Computed values

Compound; Method; Log10 of the contact resistivity in Ω cm²
Ga_Si at the a-Ti0.50Si0.50/Si contact (sample 15, plane 2, site 4, neighbours: 1 Ti, 4 Si); a tunnelling model on r2SCAN (our DFT code, on VASP's structure); -9.16